Simulation summary

| Crystal | System | Theory | Remark | Result |
|---|---|---|---|---|
| GaN(0001), with NH2 on three in four of the top Ga atoms and NH3 on the rest | O atom (in CHO2, which has no bond to the surface; bonded to C; accepting 2 H bonds from N; one of 2 alike) of reacted HCOOH (split into CHO2 (with no bond to the surface) and H (on N)), coverage 0.95 per nm² | HSE06 ΔSCF on r2SCAN+rVV10 geometries | its lab check passed, but had no case like this; the slab has an unscreened polarization field; the slab's own field lowers the top's lines by roughly 0.2 eV against the substrate's; other products may be lower | O 1s binding energy (referenced to the vacuum level of the adsorbate-free surface, calibrated to one measured line) 534.74 eV |
| amorphous Ta2O5 with 4.7 OH groups/nm² | surface O atom (bonded to 2 H and Ta; donating an H bond to O; 2.3 Å below the adsorbate-free surface's top heavy atom) beside the adsorbed product of the step O-Zr(C5H5)(NMe2)2* + H2O → O-Zr(C5H5)(NMe2)(OH)* + HNMe2 (earlier: ZrCp(NMe2)3 binds at O-H and loses NMe2 as HNMe2), adsorption density 0.79 nm⁻² | HSE06 ΔSCF on r2SCAN+rVV10 geometries | its lab check passed, but had no case like this; one small patch, and a learned potential made the glass; the surface is metastable, as it has a lower form; the product may have lower forms | O 1s binding energy (referenced to the vacuum level of the adsorbate-free surface, calibrated to one measured line) 538.87 eV; O 1s core-level shift with respect to the substrate line 3.56 eV |
| adsorbate-free β-Ga2O3(010) | surface O atom (bonded to 2 Ga, and to Ge of the adsorbate; level with the adsorbate-free surface's top heavy atom) beside reacted GeH4 (split into GeH3 (on O) and H (on Ga)), adsorption density 0.73 nm⁻² | HSE06 ΔSCF on r2SCAN+rVV10 geometries | its lab check passed, but had no case like this; the surface is metastable, as it has a lower form; other products may be lower | O 1s binding energy (referenced to the vacuum level of the adsorbate-free surface, calibrated to one measured line) 537.02 eV; O 1s core-level shift with respect to the substrate line 0.73 eV |
| bare monoclinic ZrO2(-111) | O atom (in C2F3O2; bonded to C, and to Zr of the surface; one of 2 alike) of reacted CF3COOH (split into C2F3O2 (on Zr) and H (on O)), coverage 0.75 per nm² | PBEsol ΔSCF on r2SCAN+rVV10 geometries | its lab check passed, but had no case like this; other products may be lower | O 1s binding energy (referenced to the vacuum level of the adsorbate-free surface, calibrated to one measured line) 537.44 eV; O 1s core-level shift with respect to the substrate line 2.10 eV |
| OH-terminated α-cristobalite SiO2(101) bearing 4.9 single Si–OH groups per square nanometer | O atom (in CHMnO2; bonded to C; accepting an H bond from O) of the adsorbed product of the step O-Mn(EtCp)* + HCOOH → O-Mn(O2CH)* + EtCpH (earlier: Mn(EtCp)2 binds at O-H and loses EtCp as EtCpH), adsorption density 0.61 nm⁻² | r2SCAN ΔSCF on r2SCAN+rVV10 geometries | its lab check passed, but had no case like this; the product may have lower forms | O 1s binding energy (referenced to the vacuum level of the adsorbate-free surface, calibrated to one measured line) 537.75 eV; O 1s core-level shift with respect to the substrate line -0.22 eV; O 1s initial-state shift vs. the substrate line -0.33 eV; O 1s final-state shift vs. the substrate line 0.11 eV |
| hydroxylated (0001) surface of α-Al2O3 with a bridging OH density of 15.3 nm⁻² | surface O atom (bonded to 2 Al, and to Al of the adsorbate; accepting an H bond from O; level with the adsorbate-free surface's top heavy atom) beside the adsorbed product of the step O-AlMe(OiPr)* + H2O2 → O-Al(OMe)(OiPr)* + H2O (earlier: AlMe2(OiPr) monomer binds at O-H and loses Me as CH4), adsorption density 0.73 nm⁻² | HSE06 ΔSCF on r2SCAN+rVV10 geometries | its lab check passed, but had no case like this; the product may have lower forms | O 1s binding energy (referenced to the vacuum level of the adsorbate-free surface, calibrated to one measured line) 533.83 eV; O 1s core-level shift with respect to the substrate line -0.32 eV |
| fluorinated monoclinic HfO2(-111) with a surface F density of 18.3 × 10¹⁴ cm⁻² | surface O atom (bonded to 3 Hf; 4.7 Å below the adsorbate-free surface's top heavy atom; one of 2 alike) beside intact adsorbed AlCl3, adsorption density 0.76 nm⁻² | r2SCAN ΔSCF on r2SCAN+rVV10 geometries | its lab check passed, but had no case like this; the surface is metastable, as it has a lower form; a bond of the surface opens | O 1s binding energy (referenced to the vacuum level of the adsorbate-free surface, calibrated to one measured line) 537.44 eV; O 1s core-level shift with respect to the substrate line -0.40 eV; O 1s initial-state shift vs. the substrate line -0.28 eV; O 1s final-state shift vs. the substrate line -0.12 eV |
| hydroxylated wurtzite ZnO(0001), with 5.6 bridging OH per nm² | surface O atom (bonded to H and 2 Zn; donating an H bond to O; 0.1 Å above the adsorbate-free surface's top heavy atom) beside the adsorbed product of the step O-In(NMe2)2* + H2O → O-In(NMe2)(OH)* + HNMe2 (earlier: In(NMe2)3 monomer binds at O-H and loses NMe2 as HNMe2), coverage 0.92 per nm² | PBEsol ΔSCF on r2SCAN+rVV10 geometries | its lab check passed, but had no case like this; the slab has an unscreened polarization field; the slab's own field lowers the top's lines by roughly 0.2 eV against the substrate's; the product may have lower forms | O 1s binding energy (referenced to the vacuum level of the adsorbate-free surface, calibrated to one measured line) 533.56 eV; O 1s core-level shift with respect to the substrate line 0.03 eV |
| hydroxylated rutile SnO2(110) (OH_t 4.7 nm⁻², OH_br 4.7 nm⁻²) | surface O atom (bonded to H and Sn, and to Sn of the adsorbate; donating an H bond to O; 0.1 Å above the adsorbate-free surface's top heavy atom) beside the adsorbed product of the step (O)2Sn(NMe2)2* + H2O → (O)2Sn(NMe2)(OH)* + HNMe2 (earlier: Sn(NMe2)4 binds at O-H and loses NMe2 as HNMe2, then the grafted group loses NMe2 as HNMe2 to another O-H), adsorption density 0.78 nm⁻² | r2SCAN ΔSCF on r2SCAN+rVV10 geometries | its lab check passed, but had no case like this; one NMe2 had taken a further hydrogen beforehand, which the equation doesn't show; the product may have lower forms | O 1s binding energy (referenced to the vacuum level of the adsorbate-free surface, calibrated to one measured line) 537.14 eV; O 1s core-level shift with respect to the substrate line 1.14 eV; O 1s initial-state shift vs. the substrate line 0.62 eV; O 1s final-state shift vs. the substrate line 0.52 eV |
| Mo(110) slab with a p(2×1) array of O adatoms in threefold-coordinated hollows (½ monolayer) | O atom (in C4H10O3P; bonded to H and P; donating an H bond to O) of reacted BuPO3H2 (split into C4H10O3P (on Mo) and H (on O)), adsorption density 0.55 nm⁻² | r2SCAN ΔSCF on r2SCAN+rVV10 geometries | its lab check passed, but had no case like this; other products may be lower | O 1s binding energy (referenced to the Fermi level, calibrated to one measured line) 533.39 eV |
| Cu(100) (clean surface) | O atom (bonded to 4 Cu of the surface) of reacted N2O (split into N2 (on Cu) and O (on Cu)), adsorption density 0.99 nm⁻² | RPBE ΔSCF on r2SCAN+rVV10 geometries | other products may be lower | O 1s binding energy (referenced to the Fermi level, calibrated to one measured line) 529.37 eV |
| amorphous InGaZnO4 with 6.9 OH groups/nm² | surface O atom (bonded to Zn and 2 Ga, and to Zr of the adsorbate; 0.5 Å below the adsorbate-free surface's top heavy atom) beside the adsorbed product of the step O-H* + O-Zr(C5H5)(NMe2)2* → (O)2Zr(C5H5)(NMe2)* + HNMe2 (earlier: ZrCp(NMe2)3 binds at O-H and loses NMe2 as HNMe2), adsorption density 0.86 nm⁻² | HSE06 ΔSCF on r2SCAN+rVV10 geometries | its lab check passed, but had no case like this; one small patch, and a learned potential made the glass; the surface is metastable, as it has a lower form; the product may have lower forms | O 1s binding energy (referenced to the vacuum level of the adsorbate-free surface, calibrated to one measured line) 535.60 eV; O 1s core-level shift with respect to the substrate line 1.06 eV |
| pristine AlN(10-10) | O atom (bonded to C, and to Al of the surface; O-C 1.21 Å, O-surface Al 1.87 Å; one of 2 alike) of intact adsorbed Mo(CO)6, adsorption density 1.08 nm⁻² | PBEsol ΔSCF on r2SCAN+rVV10 geometries | its lab check passed, but had no case like this; a bond of the surface opens | O 1s binding energy (referenced to the vacuum level of the adsorbate-free surface, calibrated to one measured line) 538.06 eV |
| amorphous HfO2 between TiN(001) electrodes | added O atom (bonded to 6 Ti at 2.17 to 2.21 Å; 4.2 Å into the electrode from the electrode's outer plane) at O on N's site (4.2 Å into the electrode from the electrode's outer plane) in a stack | r2SCAN ΔSCF | atoms' shifts narrowly missed their lab check; one small model of the interface; the stack has a lower, rebuilt form | O 1s BE (vs. E_F, calibrated to one measured line) 531.39 eV |
| clean In2O3(111) (bixbyite, space group Ia-3) | surface O atom (bonded to 3 In, and to C of the adsorbate; 0.1 Å above the adsorbate-free surface's top heavy atom) beside intact adsorbed acetic acid, adsorption density 0.56 nm⁻² | PBEsol ΔSCF on r2SCAN+rVV10 geometries | at best metastable, as a reacted form is lower | O 1s binding energy (referenced to the vacuum level of the adsorbate-free surface, calibrated to one measured line) 535.70 eV; O 1s core-level shift with respect to the substrate line 0.60 eV |
| adsorbate-free β-Si3N4(0001) | O atom (in OH; bonded to H, and to Si of the surface; donating an H bond to N; one of 2 alike) of reacted H2O2 (split into 2 × OH (on Si)), adsorption density 0.67 nm⁻² | HSE06 ΔSCF on r2SCAN+rVV10 geometries | its lab check passed, but had no case like this; the surface is metastable, as it has a lower form; other products may be lower | O 1s binding energy (referenced to the vacuum level of the adsorbate-free surface, calibrated to one measured line) 536.83 eV |